Compound; Space group; System; Method; Result
La4IrPTe2; P2/m; Ir-193 Mossbauer data; r2SCAN+rVV10; isomer shift against Ir metal (Ir) 3.61 mm/s
Mo2IrPt; Pmm2; 193Ir Mössbauer spectrum; r2SCAN; isomer shift against Ir metal (Ir) 0.98 mm/s
LaMgIr2Ge2; P-3m1; Ir-193 Mossbauer data; r2SCAN; isomer shift against Ir metal (Ir) 0.64 mm/s
IrPtSn2; P-3m1; 193Ir Mössbauer spectrum; r2SCAN; isomer shift against Ir metal (Ir) -0.25 mm/s
Ca2RhIr2; Immm; Ir-193 Mossbauer data; r2SCAN; isomer shift against Ir metal (Ir) 2.37 mm/s
RhIr2; Immm; Ir-193 Mossbauer data; r2SCAN; isomer shift against Ir metal (Ir) 0.32 mm/s
CaRhIrGe2; I-4m2; Ir-193 Mossbauer data; r2SCAN; isomer shift against Ir metal (Ir) -0.56 mm/s
Hf4Rh5Ir; C2/m; Ir-193 Mossbauer data; r2SCAN; isomer shift against Ir metal (Ir) 1.12 mm/s
Ta2Fe3Ir; P63/mmc; 193Ir Mössbauer spectrum; r2SCAN; isomer shift against Ir metal (Ir) 1.74 mm/s
CaMg8Ir4; I4/mmm; Ir-193 Mossbauer data; r2SCAN; isomer shift against Ir metal (Ir) 0.39 mm/s
Zr3Ir2; P-3m1; Ir-193 Mossbauer data; r2SCAN; isomer shift against Ir metal (Ir) 2.34 mm/s
SrRuIrAs2; I-4m2; 193Ir Mössbauer spectrum; r2SCAN; isomer shift against Ir metal (Ir) -0.73 mm/s
CrRh9Ir2; P4/mmm; Ir-193 Mossbauer data; r2SCAN; isomer shift against Ir metal (Ir) 0.69 mm/s
Hf6Rh5Ir; Immm; Ir-193 Mossbauer data; r2SCAN; isomer shift against Ir metal (Ir) 2.40 mm/s
Y2RuIr; Fm-3m; 193Ir Mössbauer spectrum; r2SCAN; "isomer shift against Ir metal (Ir) 1.35 mm/s; quadrupole splitting (Ir) 0.00 mm/s"
Ir2TiSn; I4/mmm; Ir-193 Mossbauer data; r2SCAN; isomer shift against Ir metal (Ir) -0.37 mm/s